Simulation summary

Q: What does r2SCAN give for HfAs2O7 (P21)?
A: The calculated density is 4.52 g cm⁻³, the E_hull (compound itself excluded from the hull) is 9 meV atom⁻¹ and the cohesive energy is 5.27 eV atom⁻¹.

Task: estimate the r²SCAN+rVV10 result for In₅P₁₈ (P3m1).
Answer: calculated density 3.95 g cm⁻³, E_hull (compound itself excluded from the hull) 131 meV atom⁻¹, cohesive energy 3.38 eV atom⁻¹ and DOS at the Fermi level 0.31 per eV per atom

Task: estimate the r2SCAN result for Hg₄Sc₃Hf₆N₈ (P3̄m1).
Answer: calculated density 11.68 g cm⁻³, E_hull (compound itself excluded from the hull) 21 meV atom⁻¹, cohesive energy 5.91 eV atom⁻¹ and DOS at the Fermi level 0.27 per eV per atom

Q: What does r²SCAN+rVV10 give for Na2Pd5AlI2Br2 (I4/mmm)?
A: The calculated density is 6.20 g cm⁻³, the cohesive energy is 3.69 eV atom⁻¹ and the DOS at the Fermi level is 0.148 per eV per atom.

Q: What does r²SCAN+rVV10 give for BaW₂O₇ (P3̄)?
A: The calculated density is 6.94 g cm⁻³, the E_hull (compound itself excluded from the hull) is 57 meV atom⁻¹ and the cohesive energy is 6.51 eV atom⁻¹.

In experiments on FeGaO3 (orthorhombic, Pna21), the density is 5.53 g/cm³ (single crystal, X-ray density, Ga(2-x)Fe(x)O3 with x near 1, X-ray diffraction).
Task: estimate the r²SCAN+U result for FeGaO3 (P21/m).
Answer: calculated density 5.32 g cm⁻³ and E_hull (compound itself excluded from the hull) 33 meV atom⁻¹

Task: estimate the r2SCAN result for Ta3Pd5Te2 (Amm2).
Answer: calculated density 11.09 g cm⁻³, E_hull (compound itself excluded from the hull) 119 meV atom⁻¹, cohesive energy 5.23 eV atom⁻¹ and DOS at the Fermi level 0.61 per eV per atom

Q: What does r2SCAN give for Ba4SrO5 (I4/m)?
A: The calculated density is 5.81 g cm⁻³, the E_hull (compound itself excluded from the hull) is 15 meV atom⁻¹ and the cohesive energy is 5.19 eV atom⁻¹.

Task: estimate the r2SCAN result for Ti₃Au₄C₂ (R3̄m).
Answer: calculated density 12.21 g cm⁻³, cohesive energy 5.37 eV atom⁻¹ and DOS at the Fermi level 0.323 per eV per atom

Task: estimate the r²SCAN+rVV10 result for La₂PtSb₂ (I4̄2d).
Answer: calculated density 7.99 g cm⁻³, E_hull (compound itself excluded from the hull) 39 meV atom⁻¹, cohesive energy 5.37 eV atom⁻¹ and DOS at the Fermi level 0.10 per eV per atom

In experiments on WAl12 (cubic, Im-3), the density is 3.88 g/cm³.
Task: estimate the r2SCAN result for WAl₁₂ (P3).
Answer: calculated density 4.14 g cm⁻³, E_hull (compound itself excluded from the hull) 36 meV atom⁻¹, cohesive energy 3.98 eV atom⁻¹ and DOS at the Fermi level 0.33 per eV per atom

Task: estimate the r²SCAN+U result for NaCa₇Ni₁₅O₂₀(PO₆)(O₂)₇ (Pm).
Answer: calculated density 3.69 g cm⁻³ and DOS at the Fermi level 0.128 per eV per atom

Task: estimate the r2SCAN result for Y₅N₆ (I4/mmm).
Answer: calculated density 5.63 g cm⁻³, E_hull (compound itself excluded from the hull) 162 meV atom⁻¹, cohesive energy 6.11 eV atom⁻¹ and DOS at the Fermi level 0.20 per eV per atom

Q: What does r²SCAN+rVV10 give for Y₃O₃SeF (R3̄m)?
A: The calculated density is 5.34 g cm⁻³, the E_hull (compound itself excluded from the hull) is 55 meV atom⁻¹ and the cohesive energy is 6.84 eV atom⁻¹.

Task: estimate the PBEsol result for LuAuAl₂ (P4/mmm).
Answer: calculated density 9.79 g cm⁻³, E_hull (compound itself excluded from the hull) 122 meV atom⁻¹ and DOS at the Fermi level 0.34 per eV per atom

Q: What does r²SCAN+rVV10 give for Cs₂AuH₂ (I4/mmm)?
A: The calculated density is 4.60 g cm⁻³, the E_hull (compound itself excluded from the hull) is 52 meV atom⁻¹, the cohesive energy is 2.27 eV atom⁻¹ and the DOS at the Fermi level is 0.43 per eV per atom.

Task: estimate the r2SCAN result for Ti₉C₆Bi₂ (P3̄1m).
Answer: calculated density 6.36 g cm⁻³, E_hull (compound itself excluded from the hull) 57 meV atom⁻¹, cohesive energy 6.21 eV atom⁻¹ and DOS at the Fermi level 0.49 per eV per atom

Q: What does r²SCAN+rVV10 give for Ge9Se16F4 (I-4)?
A: The calculated density is 4.24 g cm⁻³, the E_hull (compound itself excluded from the hull) is 28 meV atom⁻¹ and the cohesive energy is 3.54 eV atom⁻¹.

Q: What does r2SCAN give for BaMn3Co8Ge3As2 (P4/nmm)?
A: The calculated density is 7.73 g cm⁻³, the E_hull (compound itself excluded from the hull) is 12 meV atom⁻¹, the cohesive energy is 4.30 eV atom⁻¹ and the DOS at the Fermi level is 0.31 per eV per atom.

Q: What does r2SCAN give for Sc₂RhGa (Fm3̄m)?
A: The calculated density is 6.17 g cm⁻³, the E_hull (compound itself excluded from the hull) is 61 meV atom⁻¹, the cohesive energy is 4.90 eV atom⁻¹ and the DOS at the Fermi level is 0.50 per eV per atom.

Task: estimate the r2SCAN result for Ti2SnB2 (P-6m2).
Answer: calculated density 6.13 g cm⁻³, E_hull (compound itself excluded from the hull) 2 meV atom⁻¹, cohesive energy 5.82 eV atom⁻¹ and DOS at the Fermi level 0.28 per eV per atom

Task: estimate the r²SCAN+rVV10 result for CsCuZrSe3 (Cmcm).
Answer: calculated density 5.51 g cm⁻³, E_hull (compound itself excluded from the hull) -89 meV atom⁻¹ and cohesive energy 4.52 eV atom⁻¹

Q: What does r2SCAN give for Nb₅Se₂S₂ (P4₂/n)?
A: The calculated density is 6.99 g cm⁻³, the E_hull (compound itself excluded from the hull) is 27 meV atom⁻¹, the cohesive energy is 5.70 eV atom⁻¹ and the DOS at the Fermi level is 0.58 per eV per atom.

Task: estimate the r²SCAN+rVV10 result for LiTlMg₂Zn₄S₈ (P4̄2m).
Answer: calculated density 3.85 g cm⁻³, E_hull (compound itself excluded from the hull) 26 meV atom⁻¹ and cohesive energy 3.51 eV atom⁻¹